Q: What does r2SCAN-D4//ωB97X-D3(BJ) give for gaseous V(NMe2)2 (name: bis(dimethylamido)vanadium) (remark: not checked against measurements; a ground state's spin is unsure)?
A: The electron affinity (adiabatic) is 0.30 eV and the vertical detachment energy of the anion is 0.80 eV.

Q: What does PBE0-D3(BJ)//ωB97X-D3(BJ) give for gaseous PH2(OSiMe3) (name: (trimethylsiloxy)phosphine) (remark: not checked against measurements; the ion is at best metastable)?
A: The electron affinity (adiabatic) is -0.48 eV and the vertical detachment energy of the anion is 2.05 eV.

Task: estimate the r2SCAN-D4//ωB97X-D3(BJ) result for gaseous SiMe3(O2CH) (name: (formato)trimethylsilane) (remark: not checked against measurements; the ion is at best metastable).
Answer: electron affinity (adiabatic) -0.76 eV and vertical detachment energy of the anion 1.35 eV

Q: What does CCSD(T)//ωB97X-D3(BJ) give for gaseous Ir(PF3) (name: (trifluorophosphine)iridium) (remark: not checked against measurements; includes a large, rough spin-orbit shift; a ground state's spin is unsure)?
A: The electron affinity (adiabatic) is 1.42 eV and the vertical detachment energy of the anion is 1.66 eV.

Q: What does ωB97M-V//ωB97X-D3(BJ) give for gaseous SnMe3(SiMe3) (name: trimethyl(trimethylsilyl)tin) (remark: not checked against measurements; the ion is at best metastable)?
A: The electron affinity (adiabatic) is -0.61 eV and the vertical detachment energy of the anion is 0.55 eV.

Task: estimate the ωB97M-V//ωB97X-D3(BJ) result for gaseous NH2NHCH2 (remark: not checked against measurements).
Answer: electron affinity (adiabatic, anion in loosely held pieces) 1.36 eV

Task: estimate the r2SCAN-D4//ωB97X-D3(BJ) result for gaseous HfCp2 (name: bis(cyclopentadienyl)hafnium) (remark: not checked against measurements; a ground state's spin is unsure; more diffuse functions might bind the anion more).
Answer: electron affinity (adiabatic) 0.37 eV

Task: estimate the r2SCAN-D4//ωB97X-D3(BJ) result for gaseous N2F4 (name: tetrafluorohydrazine) (remark: not checked against measurements).
Answer: electron affinity (adiabatic, anion in loosely held pieces) 2.66 eV and anion VDE (anion is a weakly bound complex of fragments) 5.10 eV

Q: What does CCSD(T)//ωB97X-D3(BJ) give for gaseous PhOMe (name: anisole) (remark: not checked against measurements; the ion is at best metastable)?
A: The electron affinity (adiabatic, anion in loosely held pieces) is -0.35 eV and the anion VDE (anion is a weakly bound complex of fragments) is 2.49 eV.

Q: What does ωB97M-V//ωB97X-D3(BJ) give for gaseous Sn(GeH3)Cl2 (name: dichloro(germyl)tin) (remark: not checked against measurements)?
A: The electron affinity (adiabatic) is 3.29 eV.

Task: estimate the ωB97M-V//ωB97X-D3(BJ) result for gaseous GeH3(SiH3) (name: (silyl)germane) (remark: not checked against measurements; the ion is at best metastable).
Answer: electron affinity (adiabatic) -0.43 eV and vertical detachment energy of the anion 0.89 eV

Q: What does PBE0-D3(BJ)//ωB97X-D3(BJ) give for gaseous SbH2(NMe2) (name: (dimethylamido)dihydridoantimony) (remark: not checked against measurements; the ion is at best metastable)?
A: The electron affinity (adiabatic) is -0.12 eV and the vertical detachment energy of the anion is 1.02 eV.